Relaxed structures from a DFT study of atomic Si adsorbed on Ru/Si-terminated CsCl-type RuSi(110) precovered with 14.4 Si per nm²

They can include metastable forms and reference structures, such as a clean host or a free molecule. Learned potentials proposed many of the starting structures, and made any amorphous part.

A slab (Ru32Si47), relaxed in rev-vdW-DF2 with the first 32 atoms held:
79
Lattice="10.1525 0 0 -3.3842 9.5719 0 0 0 22.5" pbc="T T F"
Ru 0.846 1.196 6
Si 3.384 1.196 6
Ru 5.922 1.196 6
Si 8.46 1.196 6
Si 0 3.59 6
Ru 2.538 3.59 6
Si 5.076 3.59 6
Ru 7.614 3.59 6
Ru -0.846 5.982 6
Si 1.692 5.982 6
Ru 4.23 5.982 6
Si 6.768 5.982 6
Si -1.692 8.375 6
Ru 0.846 8.375 6
Si 3.384 8.375 6
Ru 5.922 8.375 6
Si 0 0 8.072
Ru 2.538 0 8.072
Si 5.076 0 8.072
Ru 7.614 0 8.072
Ru -0.846 2.393 8.072
Si 1.692 2.393 8.072
Ru 4.23 2.393 8.072
Si 6.768 2.393 8.072
Si -1.692 4.786 8.072
Ru 0.846 4.786 8.072
Si 3.384 4.786 8.072
Ru 5.922 4.786 8.072
Ru -2.538 7.179 8.072
Si 0 7.179 8.072
Ru 2.538 7.179 8.072
Si 5.076 7.179 8.072
Ru 0.834 1.19 10.118
Si 3.36 1.163 10.131
Ru 5.918 1.214 10.135
Si 8.494 1.234 10.139
Ru 2.543 3.588 10.115
Ru 7.605 3.605 10.126
Ru 5.94 8.333 10.148
Ru 0.848 8.373 10.11
Si 0.034 3.643 10.156
Si 5.058 3.56 10.159
Si 6.752 5.949 10.217
Ru -0.87 5.998 10.18
Si 1.729 6.024 10.169
Ru 4.241 5.965 10.161
Si -1.727 8.33 10.171
Si 3.406 8.414 10.161
Si 1.66 2.398 12.148
Ru -0.903 9.473 12.148
Si 5.045 0.017 12.166
Ru 7.739 0.115 12.152
Ru 4.092 2.289 12.213
Si 6.819 2.359 12.17
Ru -0.768 2.543 12.161
Si 3.414 4.794 12.247
Si 8.421 4.8 12.22
Ru 0.979 4.908 12.199
Si 5.033 7.14 12.216
Si -0.013 7.172 12.226
Ru 2.592 7.337 12.195
Si -3.354 9.565 12.186
Ru 5.858 4.627 12.274
Ru 7.495 7.094 12.377
Si 5.358 2.804 14.284
Si 6.767 0.883 14.366
Si 0.327 1.852 14.356
Si 2.833 2.095 14.437
Si -1.19 3.634 14.432
Si 3.538 6.753 14.421
Si 8.934 0.075 14.456
Si 0.186 5.55 14.464
Si 2.005 8.542 14.467
Si -0.327 9.187 14.509
Si 2.344 4.665 14.554
Si 5.909 7.325 14.598
Si 6.795 4.595 14.686
Si -1.572 7.16 14.707
Si 7.04 6.269 16.358

A slab (Ru32Si47), relaxed in rev-vdW-DF2 with the first 32 atoms held:
79
Lattice="10.1525 0 0 -3.3842 9.5719 0 0 0 22.5" pbc="T T F"
Ru 0.846 1.196 6
Si 3.384 1.196 6
Ru 5.922 1.196 6
Si 8.46 1.196 6
Si 0 3.59 6
Ru 2.538 3.59 6
Si 5.076 3.59 6
Ru 7.614 3.59 6
Ru -0.846 5.982 6
Si 1.692 5.982 6
Ru 4.23 5.982 6
Si 6.768 5.982 6
Si -1.692 8.375 6
Ru 0.846 8.375 6
Si 3.384 8.375 6
Ru 5.922 8.375 6
Si 0 0 8.072
Ru 2.538 0 8.072
Si 5.076 0 8.072
Ru 7.614 0 8.072
Ru -0.846 2.393 8.072
Si 1.692 2.393 8.072
Ru 4.23 2.393 8.072
Si 6.768 2.393 8.072
Si -1.692 4.786 8.072
Ru 0.846 4.786 8.072
Si 3.384 4.786 8.072
Ru 5.922 4.786 8.072
Ru -2.538 7.179 8.072
Si 0 7.179 8.072
Ru 2.538 7.179 8.072
Si 5.076 7.179 8.072
Ru 0.833 1.213 10.145
Si 3.361 1.163 10.133
Ru 5.909 1.208 10.143
Si 8.49 1.246 10.146
Si 5.038 3.549 10.137
Ru 2.534 3.587 10.127
Ru 7.604 3.603 10.117
Si -1.715 8.326 10.146
Ru 0.879 8.366 10.135
Ru 5.929 8.364 10.13
Si 0.028 3.641 10.167
Ru -0.842 5.994 10.157
Si 1.74 6.014 10.161
Ru 4.229 5.99 10.158
Si 6.745 5.958 10.176
Si 3.429 8.414 10.19
Si -3.332 9.555 12.137
Si 5.05 0.017 12.176
Ru 7.768 0.161 12.182
Ru 4.088 2.296 12.217
Si 1.641 2.357 12.209
Si 6.809 2.374 12.155
Ru -0.803 2.623 12.215
Ru 5.841 4.657 12.202
Si 3.418 4.796 12.216
Si 8.419 4.842 12.175
Ru 0.997 4.929 12.224
Si 0.054 7.16 12.161
Ru -0.896 9.462 12.165
Si 5.09 7.133 12.266
Ru 7.51 7.099 12.261
Ru 2.672 7.362 12.277
Si 5.383 2.777 14.262
Si 9.193 0.331 14.399
Si 6.978 0.992 14.434
Si 0.024 5.671 14.431
Si -1.217 7.712 14.359
Si 3.425 0.079 14.471
Si 0.323 2.264 14.473
Si 2.892 2.441 14.485
Si 8.683 3.869 14.48
Si 2.209 4.841 14.519
Si 2.24 8.665 14.487
Si 6.393 4.799 14.629
Si 3.59 6.711 14.618
Si 6.623 7.697 14.583
Si 5.458 6.398 16.127

A slab (Ru32Si47), relaxed in rev-vdW-DF2 with the first 32 atoms held:
79
Lattice="10.1525 0 0 -3.3842 9.5719 0 0 0 22.5" pbc="T T F"
Ru 0.846 1.196 6
Si 3.384 1.196 6
Ru 5.922 1.196 6
Si 8.46 1.196 6
Si 0 3.59 6
Ru 2.538 3.59 6
Si 5.076 3.59 6
Ru 7.614 3.59 6
Ru -0.846 5.982 6
Si 1.692 5.982 6
Ru 4.23 5.982 6
Si 6.768 5.982 6
Si -1.692 8.375 6
Ru 0.846 8.375 6
Si 3.384 8.375 6
Ru 5.922 8.375 6
Si 0 0 8.072
Ru 2.538 0 8.072
Si 5.076 0 8.072
Ru 7.614 0 8.072
Ru -0.846 2.393 8.072
Si 1.692 2.393 8.072
Ru 4.23 2.393 8.072
Si 6.768 2.393 8.072
Si -1.692 4.786 8.072
Ru 0.846 4.786 8.072
Si 3.384 4.786 8.072
Ru 5.922 4.786 8.072
Ru -2.538 7.179 8.072
Si 0 7.179 8.072
Ru 2.538 7.179 8.072
Si 5.076 7.179 8.072
Ru 0.849 1.21 10.118
Si -0.024 3.545 10.139
Ru 2.584 3.587 10.148
Ru 7.597 3.592 10.126
Ru -0.864 5.981 10.135
Si -1.668 8.409 10.131
Ru 0.849 8.374 10.11
Ru 5.926 8.371 10.114
Si 8.422 1.147 10.156
Si 3.416 1.245 10.171
Ru 5.9 1.213 10.18
Si 5.102 3.616 10.217
Si 1.664 5.95 10.161
Ru 4.25 5.978 10.16
Si 6.79 6.009 10.159
Si 3.357 8.327 10.169
Si 10.137 0.028 12.147
Ru 2.613 0.087 12.149
Si 5.079 0.016 12.227
Ru 9.192 2.269 12.16
Si 1.71 2.366 12.185
Si 6.743 2.425 12.22
Ru 0.78 4.63 12.152
Si -1.642 4.748 12.169
Si 3.407 4.84 12.216
Ru 2.408 7.076 12.194
Si 5.08 7.148 12.246
Si -0.026 7.202 12.166
Ru -2.486 7.343 12.213
Ru 4.161 9.406 12.199
Ru 6.051 4.9 12.273
Ru 4.271 2.534 12.376
Si 7.603 5.976 14.281
Si 0.056 1.468 14.354
Si 8.024 2.305 14.433
Si -0.269 5.291 14.365
Si 3.275 6.379 14.42
Si -2.717 8.598 14.436
Si 6.677 0.369 14.464
Si 1.216 3.517 14.456
Si 1.077 7.226 14.467
Si -0.305 9.212 14.509
Si 3.525 3.951 14.598
Si 4.846 8.201 14.553
Si 4.574 1.49 14.707
Si 6.391 4.027 14.687
Si 4.895 3.238 16.362

A slab (Ru32Si47), relaxed in rev-vdW-DF2 with the first 32 atoms held:
79
Lattice="10.1525 0 0 -3.3842 9.5719 0 0 0 22.5" pbc="T T F"
Ru 0.846 1.196 6
Si 3.384 1.196 6
Ru 5.922 1.196 6
Si 8.46 1.196 6
Si 0 3.59 6
Ru 2.538 3.59 6
Si 5.076 3.59 6
Ru 7.614 3.59 6
Ru -0.846 5.982 6
Si 1.692 5.982 6
Ru 4.23 5.982 6
Si 6.768 5.982 6
Si -1.692 8.375 6
Ru 0.846 8.375 6
Si 3.384 8.375 6
Ru 5.922 8.375 6
Si 0 0 8.072
Ru 2.538 0 8.072
Si 5.076 0 8.072
Ru 7.614 0 8.072
Ru -0.846 2.393 8.072
Si 1.692 2.393 8.072
Ru 4.23 2.393 8.072
Si 6.768 2.393 8.072
Si -1.692 4.786 8.072
Ru 0.846 4.786 8.072
Si 3.384 4.786 8.072
Ru 5.922 4.786 8.072
Ru -2.538 7.179 8.072
Si 0 7.179 8.072
Ru 2.538 7.179 8.072
Si 5.076 7.179 8.072
Ru 2.53 3.582 10.116
Si 5.087 3.621 10.13
Ru 7.622 3.569 10.119
Ru 4.215 5.995 10.104
Si 6.793 6.018 10.129
Ru 0.84 8.365 10.121
Ru 5.944 8.366 10.143
Ru 0.831 1.194 10.166
Si 3.403 1.227 10.173
Ru 5.909 1.188 10.154
Si 8.437 1.162 10.191
Si -0.031 3.539 10.178
Si 1.665 5.94 10.159
Ru -0.857 5.975 10.153
Si 3.371 8.338 10.159
Si -1.673 8.4 10.188
Ru 5.964 4.88 12.103
Si 10.148 0.011 12.25
Ru 2.618 0.082 12.201
Si 1.695 2.361 12.222
Si 6.727 2.444 12.189
Ru 4.256 2.55 12.222
Ru 0.776 4.621 12.219
Si -1.682 4.786 12.221
Si 3.375 4.824 12.158
Ru 2.457 7.068 12.186
Si 0.005 7.196 12.174
Si 5.106 7.178 12.242
Ru 4.18 9.426 12.201
Si 1.712 9.57 12.192
Ru 9.167 2.268 12.263
Ru -2.484 7.271 12.274
Si 6.457 0.54 14.407
Si 4.275 1.402 14.411
Si 3.469 6.385 14.408
Si 1.269 7.15 14.448
Si 7.744 2.5 14.5
Si 1.346 3.423 14.544
Si 3.847 3.838 14.511
Si 6.241 4.311 14.472
Si -0.077 5.246 14.483
Si 7.838 5.978 14.54
Si -0.246 1.658 14.611
Si -2.402 8.302 14.558
Si 4.654 8.454 14.587
Si -0.203 8.976 14.577
Si 6.314 9.333 16.046
